Relaxed structures from a DFT study of interstitial H in amorphous In-Ga-Sn oxide (In:Ga:Sn = 1:1:1)

They can include metastable forms and reference structures, such as a clean host or a free molecule. Learned potentials proposed many of the starting structures, and made any amorphous part.

A periodic cell (Ga19HIn19O95Sn19, charge +1), relaxed in r2SCAN:
153
Lattice="12.4022 0 0 0 12.4022 0 0 0 12.4022" pbc="T T T"
O 9.051 2.211 0.018
O 1.699 4.592 0.037
O 2.511 7.624 0.12
In 9.713 4.328 0.158
O 12.338 7.287 0.296
O 3.606 10.455 0.302
O 3.624 2.612 0.411
O 6.386 10.227 0.63
Sn 7.345 1.38 0.668
Sn 1.596 2.683 0.778
O 10.323 9.666 0.867
Ga 10.693 7.813 1.006
O 1.169 0.548 1.096
Ga 11.688 0.85 1.116
Sn 5.125 3.968 1.087
Ga 4.968 11.335 1.138
O 7.563 7.371 1.222
In 1.374 6.246 1.437
O 11.903 2.672 1.53
O 4.851 7.657 1.579
In 3.063 9.056 1.728
Ga 9.195 11.254 1.666
O 4.058 0.298 1.983
O 6.116 2.425 1.996
O 9.144 4.455 2.167
O 7.899 0.345 2.294
O 3.555 4.637 2.268
In 6.61 8.965 2.257
O 10.722 12.195 2.26
O 6.059 5.289 2.472
Sn 7.971 6.092 2.74
O 9.875 7.173 2.656
O 12.245 7.939 2.672
O 1.684 10.314 2.707
O 1.813 2.566 2.782
O 0.151 5.112 2.771
O 8.454 10.04 2.821
O 2.55 7.346 2.885
O 4.733 10.059 2.893
In 2.135 12.386 2.865
Ga 5.033 1.383 3.046
Sn 4.324 6.344 3.195
Sn 12.306 3.213 3.566
Ga 9.314 3.626 3.918
Ga 2.861 3.684 3.93
Sn 11.508 6.467 3.894
O 7.537 7.855 3.9
O 10.63 2.22 3.989
Sn 0.683 9.193 4.015
Ga 7.715 0.782 4.076
Sn 9.428 8.932 4.213
O 0.617 0.402 4.314
O 4.244 2.49 4.305
O 7.782 2.603 4.322
O 11.219 10.021 4.287
O 5.935 0.443 4.376
In 10.981 12.333 4.39
O 8.245 5.171 4.526
Ga 4.023 10.446 4.616
O 3.394 12.209 4.635
O 3.314 5.303 4.674
O 10.829 4.734 4.774
O 5.071 7.137 4.918
O 8.964 12.182 4.884
O 1.267 3.529 5
O 0.527 7.438 5.038
H 1.06 0.229 5.167
O 10.203 7.302 5.279
O 2.314 9.708 5.268
Sn 4.545 1.096 5.822
Ga 6.994 3.491 5.801
In 6.676 8.232 5.848
O 5.334 9.926 5.761
O 8.556 9.616 5.872
Sn 9.44 5.65 6.292
Sn 4.12 5.959 6.375
O 5.688 4.585 6.479
O 11.078 11.826 6.517
O 8.618 3.788 6.615
O 6.192 2.027 6.75
Ga 1.003 7.319 6.771
Sn 9.032 11.458 6.789
O 7.831 6.683 6.919
O 11.955 2.234 7.042
O 3.221 2.092 7.052
In 1.289 3.54 7.085
O 2.806 7.422 7.071
Ga 2.101 10.093 7.109
O 1.555 11.859 7.179
O 4.434 12.137 7.263
O 0.548 5.692 7.364
O 7.092 11.739 7.382
O 9.009 1.009 7.538
O 0.554 9.033 7.48
O 3.088 4.674 7.552
Sn 5.517 10.531 7.748
Sn 12.215 0.401 7.899
In 9.986 2.882 7.935
O 5.191 6.772 7.907
O 6.645 8.923 7.864
O 10.292 5.022 8.058
In 4.631 3.402 8.247
O 3.641 9.823 8.19
Ga 6.793 5.963 8.313
Sn 7.188 1.107 8.444
O 9.575 10.396 8.423
In 2.963 0.541 8.486
O 10.362 7.822 8.466
Sn 11.396 9.538 8.71
In 8.429 8.611 8.777
In 3.705 7.702 9.023
Ga 1.246 5.644 9.082
O 1.136 1.154 9.221
O 5.386 1.528 9.227
O 0.901 3.865 9.204
O 6.193 4.486 9.226
O 12.093 11.331 9.296
O 10.968 1.728 9.498
O 8.24 2.589 9.563
O 8.03 6.647 9.587
In 10.568 6.177 9.856
O 5.612 10.816 9.87
O 2.785 6.036 10.026
O 0.178 6.85 9.954
O 2.203 8.963 9.992
O 7.903 12.35 10.009
O 3.57 3.146 10.133
Ga 12.176 2.965 10.275
O 3.138 12.292 10.542
Ga 7.201 3.765 10.569
O 11.363 9.103 10.685
In 3.773 10.196 10.669
In 9.558 0.917 10.795
O 4.856 8.165 10.804
O 8.031 9.15 10.825
O 10.933 4.254 10.89
In 1.007 12.32 11.024
Ga 3.087 4.579 11.12
In 4.517 1.533 11.167
Sn 7.146 10.895 11.228
Sn 0.867 8.293 11.258
O 0.634 2.02 11.572
In 7.877 7.123 11.616
O 7.837 4.941 11.806
O 6.205 2.841 11.9
O 11.258 12.335 11.879
O 9.906 6.66 12.045
O 0.82 10.338 12.008
Ga 11.368 10.436 12.001
O 4.583 5.331 12.074
O 5.868 0.184 12.248
Ga 4.332 7.176 12.216
O 8.575 11.882 12.401

A periodic cell (Ga19HIn19O95Sn19, charge +1), relaxed in HSE06:
153
Lattice="12.4022 0 0 0 12.4022 0 0 0 12.4022" pbc="T T T"
O 9.014 2.216 0.007
O 8.561 11.893 0.002
O 1.718 4.596 0.071
O 2.501 7.63 0.124
In 9.694 4.32 0.152
O 12.338 7.347 0.309
O 3.617 10.42 0.303
O 3.622 2.606 0.404
O 6.388 10.249 0.633
Sn 7.329 1.377 0.668
Sn 1.605 2.681 0.786
O 10.339 9.69 0.853
Ga 10.673 7.835 0.984
O 1.177 0.564 1.137
Ga 11.705 0.852 1.127
Sn 5.129 3.957 1.089
Ga 4.957 11.334 1.126
O 7.574 7.376 1.211
In 1.342 6.268 1.438
O 11.913 2.674 1.514
O 4.861 7.645 1.576
In 3.085 9.029 1.745
Ga 9.197 11.272 1.664
O 4.053 0.275 1.998
O 6.094 2.407 1.99
O 9.158 4.486 2.158
In 6.615 8.965 2.237
O 7.902 0.362 2.288
O 3.611 4.594 2.3
O 10.718 12.213 2.267
O 6.084 5.296 2.442
O 9.882 7.207 2.648
Sn 7.98 6.108 2.731
O 12.271 7.932 2.696
O 1.701 10.277 2.719
O 1.792 2.619 2.782
O 0.117 5.138 2.772
O 8.463 10.038 2.798
O 2.578 7.297 2.86
O 4.732 10.033 2.9
In 2.141 12.338 2.872
Ga 5.02 1.373 3.054
Sn 4.343 6.313 3.19
Sn 12.313 3.248 3.539
Ga 9.315 3.652 3.922
Sn 11.489 6.492 3.902
O 7.533 7.869 3.881
O 10.652 2.267 3.978
Ga 2.862 3.672 3.955
Sn 0.669 9.197 4.029
Ga 7.716 0.804 4.065
Sn 9.42 8.945 4.2
O 0.629 0.355 4.31
O 4.215 2.449 4.319
O 7.781 2.622 4.309
O 11.215 10.02 4.278
O 5.942 0.453 4.375
In 10.983 12.35 4.387
O 8.258 5.196 4.504
Ga 4.026 10.422 4.622
O 3.412 12.184 4.64
O 3.315 5.296 4.674
O 10.82 4.778 4.793
O 5.086 7.096 4.915
O 8.972 12.222 4.886
O 1.248 3.527 5.005
O 0.494 7.457 5.062
H 1.064 0.194 5.165
O 10.171 7.319 5.27
O 2.3 9.699 5.273
Sn 4.56 1.074 5.833
Ga 6.996 3.462 5.82
In 6.682 8.218 5.834
O 8.543 9.648 5.832
O 5.329 9.899 5.769
Sn 9.428 5.65 6.281
Sn 4.122 5.936 6.371
O 5.657 4.531 6.468
O 11.07 11.853 6.5
O 8.648 3.773 6.57
O 6.22 1.983 6.743
Ga 1.006 7.315 6.778
Sn 9.028 11.467 6.773
O 7.809 6.651 6.903
O 3.254 2.068 7.064
O 11.949 2.233 7.073
In 1.256 3.566 7.083
O 2.806 7.395 7.072
Ga 2.1 10.08 7.114
O 1.551 11.843 7.181
O 4.449 12.12 7.275
O 0.543 5.701 7.394
O 7.1 11.717 7.408
O 3.077 4.649 7.53
O 0.554 9.024 7.507
O 9.006 0.997 7.554
Sn 5.521 10.51 7.747
O 6.66 8.912 7.844
Sn 12.217 0.395 7.884
In 9.973 2.878 7.939
O 5.173 6.755 7.901
O 10.249 5.029 8.067
O 3.646 9.804 8.182
In 4.62 3.401 8.251
Ga 6.781 5.987 8.329
O 9.583 10.376 8.374
In 2.958 0.523 8.472
Sn 7.189 1.09 8.45
O 10.348 7.832 8.519
Sn 11.391 9.54 8.71
In 8.421 8.635 8.803
In 3.699 7.69 9.021
Ga 1.245 5.637 9.106
O 1.133 1.129 9.208
O 5.406 1.544 9.233
O 0.882 3.861 9.206
O 6.199 4.483 9.206
O 12.057 11.342 9.273
O 10.951 1.756 9.526
O 8.226 2.581 9.551
O 7.981 6.693 9.589
In 10.59 6.173 9.86
O 5.619 10.791 9.875
O 2.791 6.021 10.024
O 0.188 6.843 9.988
O 2.215 8.96 10
O 7.908 12.349 10.02
O 3.582 3.159 10.14
Ga 12.172 2.969 10.297
O 3.145 12.289 10.524
Ga 7.191 3.758 10.556
O 11.397 9.13 10.679
In 3.78 10.188 10.672
In 9.549 0.929 10.802
O 4.833 8.151 10.8
O 8.028 9.169 10.836
O 10.95 4.271 10.924
In 1.011 12.332 11
Ga 3.093 4.579 11.14
In 4.514 1.543 11.155
Sn 7.145 10.905 11.232
Sn 0.874 8.312 11.258
O 0.677 2.018 11.565
In 7.89 7.128 11.613
O 7.863 4.947 11.758
O 6.204 2.855 11.911
O 11.259 12.356 11.888
O 9.911 6.685 12.024
O 0.832 10.38 11.977
Ga 11.386 10.46 11.995
O 4.578 5.328 12.095
O 5.858 0.197 12.245
Ga 4.317 7.172 12.219

A periodic cell (Ga19HIn19O95Sn19, charge +1), relaxed in r2SCAN:
153
Lattice="12.4022 0 0 0 12.4022 0 0 0 12.4022" pbc="T T T"
O 9.051 2.189 0.012
In 9.718 4.3 0.144
O 1.715 4.626 0.088
O 2.499 7.638 0.18
O 12.324 7.248 0.285
O 3.608 10.488 0.344
O 3.656 2.646 0.444
O 6.384 10.179 0.434
Sn 7.335 1.41 0.665
Sn 1.612 2.706 0.783
O 10.323 9.619 0.837
Ga 10.65 7.755 0.929
O 1.238 0.494 1.032
Sn 5.136 4.013 1.101
O 7.59 7.304 1.132
Ga 5.035 11.364 1.09
Ga 11.753 0.762 1.179
In 1.324 6.258 1.53
O 11.972 2.582 1.566
O 4.854 7.724 1.615
Ga 9.205 11.225 1.611
In 3.062 9.11 1.771
O 6.13 2.476 2.026
O 4.067 0.272 2.073
In 6.708 8.944 2.08
O 9.133 4.442 2.154
O 10.673 12.159 2.247
O 7.832 0.318 2.267
O 3.567 4.703 2.29
O 6.055 5.33 2.475
O 9.89 7.141 2.615
O 1.978 2.539 2.746
Sn 7.981 6.079 2.718
O 12.29 7.819 2.675
O 5.046 10.219 2.743
O 8.452 10.027 2.764
O 1.707 10.329 2.818
In 2.089 0.046 2.926
O 0.174 4.986 2.853
O 2.572 7.413 2.943
Ga 5.007 1.465 3.033
Sn 4.34 6.399 3.227
Sn 12.395 2.849 3.608
O 7.531 7.841 3.819
O 0.404 0.784 3.931
Ga 9.303 3.645 3.924
Ga 2.861 3.741 3.917
Sn 11.518 6.358 3.92
Ga 7.741 0.786 4.046
O 10.526 2.254 3.997
Sn 0.62 9.132 3.994
Sn 9.427 8.898 4.151
O 11.196 9.999 4.218
O 7.731 2.587 4.347
O 5.895 0.36 4.36
O 4.264 2.518 4.356
Ga 4.893 11.058 4.351
In 11.014 12.301 4.391
O 8.197 5.147 4.519
O 3.346 5.325 4.702
O 3.389 12.136 4.701
O 10.752 4.749 4.914
O 8.966 12.163 4.851
O 1.304 3.49 4.992
O 5.067 7.179 4.954
O 0.504 7.42 5.074
H 2.337 10.72 5.146
O 10.193 7.309 5.233
O 1.965 9.855 5.437
O 5.431 10.019 5.694
Ga 6.966 3.521 5.801
In 6.701 8.269 5.779
O 8.535 9.617 5.787
Sn 4.425 1.174 5.899
Sn 9.444 5.651 6.304
Sn 4.095 6.016 6.407
O 11.07 11.788 6.509
O 5.766 4.709 6.554
O 6.096 2.075 6.738
O 8.521 3.841 6.714
Ga 0.941 7.296 6.816
Sn 9.013 11.446 6.76
O 7.856 6.744 6.902
O 3.118 2.098 7.141
O 11.947 2.181 7.056
In 1.247 3.518 7.066
O 2.753 7.465 7.105
Ga 2.036 10.002 7.345
O 7.069 11.779 7.336
O 4.415 12.175 7.298
O 0.548 5.647 7.369
O 1.56 11.767 7.397
O 8.98 1.019 7.486
O 3.079 4.684 7.546
O 0.495 8.955 7.616
Sn 5.513 10.558 7.723
O 6.598 8.932 7.796
Sn 12.194 0.352 7.933
In 9.969 2.869 7.925
O 5.169 6.783 7.936
O 10.32 4.988 8.058
Ga 6.739 5.832 8.171
O 3.684 9.794 8.209
In 4.564 3.412 8.323
O 9.47 10.295 8.349
Sn 7.175 1.122 8.434
O 10.353 7.749 8.478
In 2.933 0.52 8.574
In 8.374 8.445 8.647
Sn 11.293 9.51 8.742
Ga 1.3 5.598 9.072
In 3.728 7.704 9.069
O 5.375 1.535 9.246
O 0.917 3.825 9.183
O 1.082 1.096 9.312
O 6.12 4.463 9.257
O 11.91 11.317 9.329
O 10.938 1.718 9.498
O 8.216 2.581 9.549
O 7.945 6.528 9.507
O 5.635 10.821 9.841
In 10.631 6.117 9.854
O 2.814 6.024 10.04
O 0.231 6.805 9.953
O 2.232 8.979 10.017
O 7.934 12.337 9.964
O 3.526 3.147 10.19
Ga 12.198 2.912 10.254
Ga 7.191 3.76 10.551
O 3.172 12.287 10.603
O 11.377 9.047 10.699
O 8.076 9.062 10.71
In 3.829 10.191 10.715
In 9.587 0.87 10.819
O 10.967 4.211 10.901
O 4.862 8.181 10.851
Sn 7.232 10.817 11.116
In 4.524 1.554 11.2
Ga 3.091 4.601 11.179
In 1.059 12.323 11.154
Sn 0.885 8.258 11.261
In 7.859 7.053 11.514
O 0.672 2.051 11.585
O 7.841 4.903 11.802
O 6.205 2.86 11.916
O 11.294 12.309 11.91
O 9.899 6.614 11.971
O 0.829 10.293 12.031
Ga 11.382 10.405 11.984
O 4.599 5.37 12.095
O 5.858 0.233 12.288
Ga 4.316 7.206 12.266
O 8.592 11.841 12.352

A periodic cell (Ga19HIn19O95Sn19, charge +1), relaxed in HSE06:
153
Lattice="12.4022 0 0 0 12.4022 0 0 0 12.4022" pbc="T T T"
In 9.708 4.282 0.128
O 1.74 4.655 0.132
O 2.497 7.654 0.185
O 12.33 7.309 0.298
O 3.655 2.657 0.449
O 6.377 10.196 0.408
O 3.614 10.474 0.355
Sn 7.314 1.426 0.674
Sn 1.624 2.741 0.808
O 10.351 9.647 0.792
Ga 10.631 7.78 0.88
O 1.247 0.503 1.056
Sn 5.138 4.013 1.113
O 7.605 7.31 1.1
Ga 5.03 11.372 1.092
Ga 11.768 0.767 1.206
In 1.301 6.293 1.544
O 11.992 2.585 1.565
O 4.866 7.731 1.619
Ga 9.232 11.222 1.581
In 3.077 9.1 1.788
O 6.103 2.47 2.035
In 6.719 8.951 2.04
O 4.052 0.265 2.1
O 9.145 4.467 2.131
O 7.837 0.337 2.251
O 3.619 4.671 2.33
O 10.667 12.175 2.255
O 6.08 5.349 2.445
O 9.908 7.177 2.585
Sn 7.999 6.101 2.692
O 12.328 7.814 2.703
O 8.471 10.017 2.715
O 5.076 10.233 2.734
O 1.971 2.568 2.758
O 1.729 10.309 2.85
In 2.084 0.029 2.946
O 0.167 5.002 2.864
O 2.607 7.38 2.923
Ga 4.987 1.466 3.054
Sn 4.364 6.383 3.227
Sn 0 2.871 3.598
O 7.529 7.854 3.78
O 0.39 0.792 3.901
Ga 2.865 3.739 3.946
Ga 9.3 3.672 3.921
Sn 11.511 6.378 3.922
Ga 7.737 0.807 4.024
O 10.54 2.302 3.987
Sn 0.602 9.141 4.016
Sn 9.421 8.905 4.119
O 11.19 10.002 4.202
O 7.723 2.607 4.335
Ga 4.913 11.069 4.341
O 5.899 0.367 4.359
O 4.238 2.491 4.39
In 11.006 12.317 4.391
O 8.23 5.181 4.482
O 3.357 5.327 4.706
O 3.401 12.129 4.716
O 8.963 12.205 4.848
O 10.76 4.788 4.926
O 1.294 3.479 5.005
O 5.078 7.161 4.952
O 0.473 7.437 5.1
O 10.17 7.326 5.205
H 2.341 10.691 5.163
O 1.933 9.852 5.461
In 6.705 8.278 5.745
O 8.501 9.651 5.712
O 5.421 10.023 5.686
Ga 6.966 3.49 5.823
Sn 4.412 1.158 5.929
Sn 9.437 5.653 6.291
Sn 4.101 6.003 6.407
O 5.795 4.718 6.545
O 11.048 11.811 6.489
O 6.083 2.059 6.746
O 8.56 3.82 6.656
Sn 8.994 11.45 6.735
Ga 0.941 7.278 6.826
O 7.858 6.74 6.885
O 11.947 2.162 7.107
In 1.237 3.508 7.073
O 2.748 7.434 7.114
O 3.105 2.061 7.176
O 7.06 11.771 7.346
O 4.407 12.169 7.33
O 0.558 5.633 7.396
Ga 2.02 9.977 7.368
O 1.521 11.733 7.438
O 8.969 1.006 7.499
O 3.097 4.645 7.515
O 0.483 8.93 7.647
Sn 5.505 10.544 7.713
O 6.593 8.928 7.755
In 9.953 2.863 7.936
O 5.15 6.774 7.931
Sn 12.161 0.33 7.954
O 10.281 4.987 8.066
Ga 6.714 5.824 8.146
O 3.682 9.775 8.197
O 9.441 10.227 8.257
Sn 7.173 1.103 8.447
In 4.544 3.394 8.352
O 10.331 7.729 8.521
In 2.894 0.484 8.586
In 8.345 8.419 8.635
Sn 11.256 9.491 8.725
Ga 1.311 5.573 9.091
In 3.728 7.695 9.071
O 0.917 3.8 9.184
O 6.112 4.447 9.236
O 5.398 1.549 9.268
O 11.755 11.316 9.3
O 1.048 1.017 9.361
O 10.914 1.744 9.532
O 8.198 2.576 9.529
O 7.863 6.546 9.492
O 5.643 10.793 9.837
In 10.67 6.098 9.856
O 2.834 6 10.027
O 0.256 6.781 9.984
O 2.254 8.976 10.026
O 7.942 12.326 9.967
O 3.534 3.156 10.216
Ga 12.205 2.897 10.274
Ga 7.178 3.752 10.533
O 3.203 12.289 10.609
O 8.08 9.058 10.692
O 11.42 9.055 10.678
In 3.848 10.18 10.731
In 9.587 0.852 10.833
O 11 4.218 10.934
O 4.844 8.173 10.854
Sn 7.246 10.802 11.101
In 4.529 1.569 11.206
Ga 3.103 4.609 11.207
In 1.125 12.359 11.241
Sn 0.897 8.27 11.254
In 7.875 7.043 11.488
O 0.744 2.083 11.594
O 7.879 4.901 11.746
O 6.206 2.886 11.937
O 9.91 6.632 11.931
Ga 11.407 10.435 11.934
O 11.313 12.338 11.925
O 0.847 10.327 11.993
O 4.598 5.378 12.124
O 5.845 0.262 12.314
Ga 4.31 7.211 12.278
O 8.598 11.823 12.334
O 9.019 2.182 12.401

A periodic cell (Ga19HIn19O95Sn19, charge -1), relaxed in r2SCAN:
153
Lattice="12.4022 0 0 0 12.4022 0 0 0 12.4022" pbc="T T T"
Ga 4.414 7.095 0.009
O 1.683 4.531 0.073
In 9.519 4.459 0.178
O 12.245 6.97 0.207
O 2.557 7.376 0.196
O 0.994 9.623 0.227
O 3.782 10.409 0.211
O 3.675 2.638 0.462
Sn 7.319 1.443 0.652
O 6.506 10.311 0.712
Sn 1.649 2.593 0.776
O 10.394 9.584 0.786
O 1.387 0.513 1.049
Ga 10.68 7.723 0.98
Sn 5.03 4.022 1.241
Ga 5.003 11.315 1.235
Ga 11.927 0.66 1.273
O 7.437 7.36 1.252
O 12.024 2.53 1.449
In 1.286 6.122 1.542
In 2.741 9.184 1.484
Ga 9.197 11.118 1.529
O 4.763 7.719 1.728
O 4.086 0.316 2.006
O 6.127 2.507 2.008
O 10.681 12.036 2.127
O 7.852 0.36 2.24
O 9.017 4.537 2.181
O 3.401 4.827 2.321
In 6.566 8.991 2.305
O 5.924 5.338 2.602
O 12.267 7.718 2.618
O 9.827 7.166 2.689
O 1.962 2.587 2.779
Sn 7.852 6.124 2.795
O 8.496 9.995 2.788
O 0.102 4.932 2.894
O 4.774 10.141 2.891
O 1.709 10.414 2.862
In 2.147 0.112 2.997
Ga 5.066 1.415 3.038
O 2.43 7.611 2.969
Sn 4.176 6.491 3.298
Sn 12.355 2.854 3.547
O 0.233 0.745 3.59
O 10.475 2.329 3.817
Ga 9.273 3.699 3.928
Sn 11.454 6.348 3.938
O 7.487 7.874 3.931
Sn 0.878 8.955 3.948
Ga 7.791 0.847 4.02
Ga 2.811 3.712 4.044
O 11.332 9.829 4.139
Sn 9.466 8.882 4.191
In 11.037 12.017 4.23
O 4.286 2.554 4.283
O 7.748 2.651 4.346
O 5.994 0.479 4.351
O 8.122 5.181 4.576
Ga 4.027 10.447 4.61
O 3.139 5.395 4.75
O 3.419 12.229 4.682
O 9.021 12.224 4.832
O 10.683 4.759 4.942
O 4.974 7.178 5.027
O 1.24 3.355 5.066
O 0.502 7.322 5.059
O 10.184 7.3 5.319
O 2.426 9.58 5.303
H 1.031 0.596 5.798
Sn 4.653 1.125 5.796
Ga 6.96 3.582 5.805
O 8.585 9.643 5.825
O 5.363 9.924 5.761
In 6.687 8.238 5.869
O 11.1 11.594 6.33
O 5.495 4.538 6.443
Sn 9.417 5.635 6.366
Sn 3.991 6.005 6.46
Sn 9.07 11.493 6.742
O 6.269 2.041 6.753
O 8.511 3.843 6.758
Ga 0.814 7.274 6.838
O 7.787 6.676 6.906
O 3.375 2.136 6.994
O 11.691 2.261 7.005
Sn 0.144 0.316 7.245
In 1.087 3.405 7.182
Ga 2.303 9.689 7.197
O 4.532 12.106 7.194
O 0.451 5.61 7.327
O 2.65 7.469 7.256
O 7.143 11.737 7.393
O 0.494 9.001 7.482
O 9.054 0.99 7.584
O 2.934 4.719 7.66
Sn 5.588 10.525 7.749
O 1.828 11.382 7.707
O 5.172 6.763 7.928
O 6.697 8.912 7.893
In 9.966 2.879 8.039
In 4.595 3.438 8.24
O 10.22 5.076 8.18
O 3.857 9.636 8.308
In 3.099 0.547 8.399
Sn 7.202 1.132 8.432
Ga 6.814 6.009 8.353
O 9.577 10.459 8.412
O 1.229 1.425 8.606
O 10.421 7.97 8.639
Sn 11.448 9.732 8.692
In 8.475 8.693 8.844
Ga 1.451 5.634 8.933
O 11.927 11.693 8.986
O 5.343 1.496 9.203
O 6.171 4.508 9.197
O 0.818 3.963 9.272
In 3.969 7.681 9.306
O 8.216 2.626 9.541
O 8.016 6.725 9.58
O 11.012 1.915 9.821
O 0.286 6.823 9.84
In 10.596 6.287 9.914
O 5.557 10.849 9.907
O 7.869 0.018 10.033
O 2.85 6.051 10.098
O 3.587 3.192 10.15
O 2.422 8.861 10.207
In 0.648 0.404 10.394
O 2.909 0.078 10.486
Ga 12.102 3.286 10.494
Ga 7.149 3.771 10.56
O 11.852 9.386 10.619
In 3.597 10.499 10.572
O 8.001 9.247 10.839
In 9.578 0.9 10.862
O 5.333 7.765 11.015
O 10.9 4.503 11.084
In 4.514 1.58 11.174
Ga 3.071 4.579 11.193
Sn 7.099 10.971 11.25
Sn 0.97 8.03 11.293
O 0.836 2.177 11.408
In 7.595 7.219 11.581
O 7.683 5.015 11.779
O 6.205 2.805 11.866
O 11.57 12.197 11.909
O 9.717 6.798 12.005
O 5.856 0.189 12.248
O 4.593 5.259 12.157
Ga 11.749 10.347 12.224
O 8.647 11.903 12.335
O 9.001 2.295 12.396

A periodic cell (Ga19HIn19O95Sn19, charge -1), relaxed in HSE06:
153
Lattice="12.4022 0 0 0 12.4022 0 0 0 12.4022" pbc="T T T"
O 8.957 2.309 0.003
Ga 4.419 7.088 0.029
O 1.696 4.524 0.097
In 9.494 4.473 0.161
O 12.254 6.975 0.216
O 2.561 7.352 0.212
O 1.017 9.582 0.242
O 3.771 10.413 0.234
O 3.671 2.643 0.463
Sn 7.279 1.471 0.669
O 10.433 9.578 0.75
O 6.488 10.32 0.705
Sn 1.655 2.587 0.784
Ga 10.678 7.713 0.961
O 1.414 0.526 1.085
O 7.429 7.359 1.237
Ga 11.952 0.649 1.269
Sn 4.988 4.037 1.278
Ga 4.995 11.319 1.251
O 12.041 2.515 1.447
In 2.745 9.166 1.491
Ga 9.264 11.069 1.469
In 1.275 6.118 1.553
O 4.76 7.721 1.744
O 4.087 0.312 2.036
O 6.083 2.531 2.012
O 10.688 12.041 2.118
O 7.806 0.399 2.234
O 9.006 4.566 2.158
O 3.402 4.84 2.347
In 6.578 8.999 2.283
O 5.918 5.36 2.599
O 12.279 7.712 2.633
O 9.834 7.183 2.673
O 8.527 9.987 2.741
O 1.949 2.622 2.786
Sn 7.845 6.14 2.784
O 0.088 4.944 2.901
O 4.802 10.142 2.902
O 1.724 10.398 2.871
In 2.146 0.095 3.022
O 2.435 7.603 2.977
Ga 5.059 1.42 3.057
Sn 4.177 6.496 3.315
Sn 12.36 2.859 3.53
O 0.233 0.746 3.598
O 10.484 2.376 3.801
Ga 9.266 3.726 3.913
Sn 11.442 6.362 3.937
O 7.485 7.893 3.907
Sn 0.88 8.946 3.945
Ga 7.788 0.867 4.009
Ga 2.8 3.709 4.078
O 11.336 9.83 4.126
Sn 9.471 8.891 4.166
In 11.031 12.014 4.214
O 4.257 2.531 4.306
O 7.745 2.672 4.34
O 5.994 0.499 4.366
O 8.136 5.206 4.548
Ga 4.034 10.432 4.61
O 3.427 12.212 4.695
O 3.15 5.392 4.764
O 9.023 12.254 4.825
O 10.674 4.791 4.946
O 4.984 7.158 5.039
O 1.215 3.359 5.074
O 0.474 7.338 5.07
O 10.16 7.312 5.296
O 2.427 9.561 5.296
H 1.008 0.659 5.8
Sn 4.658 1.107 5.812
Ga 6.952 3.554 5.822
O 8.582 9.669 5.774
O 5.356 9.91 5.773
In 6.701 8.245 5.851
Sn 9.398 5.641 6.345
O 11.091 11.624 6.305
O 5.48 4.509 6.445
Sn 4.001 5.99 6.471
O 6.285 2.009 6.747
O 8.516 3.844 6.732
Sn 9.069 11.497 6.721
Ga 0.839 7.269 6.833
O 7.765 6.658 6.883
O 3.402 2.109 7.014
O 11.667 2.267 7.038
Sn 0.131 0.323 7.232
In 1.026 3.436 7.176
O 2.662 7.449 7.249
Ga 2.306 9.687 7.186
O 4.56 12.107 7.228
O 0.456 5.618 7.346
O 7.152 11.709 7.41
O 0.508 8.985 7.506
O 9.038 0.981 7.589
O 1.824 11.388 7.637
O 2.927 4.704 7.656
Sn 5.587 10.504 7.755
O 5.159 6.748 7.945
O 6.72 8.912 7.872
In 9.937 2.88 8.029
O 10.192 5.086 8.165
In 4.581 3.432 8.252
O 3.851 9.627 8.305
In 3.07 0.519 8.379
Sn 7.19 1.107 8.425
Ga 6.811 6.021 8.354
O 9.603 10.437 8.361
O 1.216 1.412 8.598
O 10.418 7.985 8.699
Sn 11.462 9.725 8.695
Ga 1.467 5.614 8.944
In 8.476 8.719 8.87
O 11.95 11.676 8.958
O 5.371 1.524 9.215
O 6.192 4.491 9.164
O 0.789 3.958 9.267
In 3.975 7.678 9.32
O 8.222 2.604 9.543
O 7.993 6.76 9.567
O 11.001 1.898 9.852
In 10.62 6.272 9.9
O 0.305 6.802 9.864
O 5.558 10.819 9.919
O 7.849 0.008 10.032
O 2.861 6.038 10.102
O 3.594 3.203 10.164
O 2.466 8.85 10.249
In 0.615 0.425 10.374
O 2.912 0.07 10.459
Ga 12.095 3.278 10.507
Ga 7.134 3.755 10.545
O 11.925 9.395 10.604
In 3.608 10.506 10.6
O 7.989 9.26 10.849
In 9.5 0.965 10.85
O 5.332 7.74 11.027
O 10.889 4.497 11.085
In 4.516 1.591 11.166
Ga 3.08 4.58 11.216
Sn 0.996 8.011 11.3
Sn 7.094 10.981 11.263
O 0.839 2.176 11.417
In 7.597 7.217 11.568
O 7.693 5.019 11.727
O 6.203 2.803 11.861
O 11.64 12.171 11.926
O 9.719 6.796 11.99
O 4.595 5.252 12.183
Ga 11.806 10.337 12.21
O 5.849 0.201 12.253
O 8.659 11.896 12.325
